First-principles data

According to a collision-limit estimate on PBE0-D3(BJ), the gas-phase reaction GaF3(SMe2) → GaF3 + Me2S (remark: not checked against measurements) has a log10 of an upper bound on the high-pressure rate constant in s⁻¹ at 200 °C of 3.3, a log10 of an upper bound on the high-pressure rate constant in s⁻¹ at 300 °C of 5.8 and a log10 of an upper bound on the high-pressure rate constant in s⁻¹ at 400 °C of 7.5.
According to a collision-limit estimate on PBE0-D3(BJ), the gas-phase reaction Fe(acnac)3 → Fe(acnac)2 + acnac (acnac: 4-methylamino-3-penten-2-onato) (remark: not checked against measurements; the functionals disagree widely; a ground state's spin is unsure) has a log10 of an upper bound on the high-pressure rate constant in s⁻¹ at 200 °C of 8.1, a log10 of an upper bound on the high-pressure rate constant in s⁻¹ at 300 °C of 10.8 and a log10 of an upper bound on the high-pressure rate constant in s⁻¹ at 400 °C of 12.7.
At the a collision-limit estimate on r²SCAN-D4//PBE0-D3(BJ) level, the gas-phase reaction ScCl2(OEt) → ScCl2 + OEt (remark: not checked against measurements) shows a log10 of an upper bound on the high-pressure rate constant in s⁻¹ at 200 °C of -33.5, a log10 of an upper bound on the high-pressure rate constant in s⁻¹ at 300 °C of -24.3 and a log10 of an upper bound on the high-pressure rate constant in s⁻¹ at 400 °C of -17.9.
At the a collision-limit estimate on CCSD(T)//PBE0-D3(BJ) level, the gas-phase reaction AsCl2(NCO) → AsCl2 + NCO (remark: not checked against measurements) shows a log10 of an upper bound on the high-pressure rate constant in s⁻¹ at 200 °C of -16.1, a log10 of an upper bound on the high-pressure rate constant in s⁻¹ at 300 °C of -10.1 and a log10 of an upper bound on the high-pressure rate constant in s⁻¹ at 400 °C of -5.8.
According to a collision-limit estimate on ωB97M(2)//PBE0-D3(BJ), the gas-phase reaction NbF4(OiPr) → NbF4 + OiPr (remark: not checked against measurements) has a log10 of an upper bound on the high-pressure rate constant in s⁻¹ at 200 °C of -25.2, a log10 of an upper bound on the high-pressure rate constant in s⁻¹ at 300 °C of -17.4 and a log10 of an upper bound on the high-pressure rate constant in s⁻¹ at 400 °C of -12.0.
According to a collision-limit estimate on r²SCAN-D4//PBE0-D3(BJ), the gas-phase reaction PtCpMe3 → PtMe3 + Cp (remark: not checked against measurements) has a log10 of an upper bound on the high-pressure rate constant in s⁻¹ at 200 °C of -10.1, a log10 of an upper bound on the high-pressure rate constant in s⁻¹ at 300 °C of -4.8 and a log10 of an upper bound on the high-pressure rate constant in s⁻¹ at 400 °C of -1.0.
According to a collision-limit estimate on CCSD(T)//PBE0-D3(BJ), the gas-phase reaction HfCl4(NHMe2) → HfCl4 + HNMe2 (remark: not checked against measurements) has a log10 of an upper bound on the high-pressure rate constant in s⁻¹ at 200 °C of 5.9, a log10 of an upper bound on the high-pressure rate constant in s⁻¹ at 300 °C of 8.0 and a log10 of an upper bound on the high-pressure rate constant in s⁻¹ at 400 °C of 9.5.
According to a collision-limit estimate on ωB97M(2)//PBE0-D3(BJ), the gas-phase reaction GeBr2 → GeBr + Br (remark: not checked against measurements) has a log10 of an upper bound on the high-pressure rate constant in s⁻¹ at 200 °C of -21.0, a log10 of an upper bound on the high-pressure rate constant in s⁻¹ at 300 °C of -14.6 and a log10 of an upper bound on the high-pressure rate constant in s⁻¹ at 400 °C of -10.1.